crystal & space group & system & theory & workfunction [eV] & lab value \\
\hline
rock-salt ZrN (001) surface & Fm-3m, No. 225 & 4.6 Å thick & DFT-PBE & 2.58 & ZrN (Fm-3m): work function = 3.9 eV \\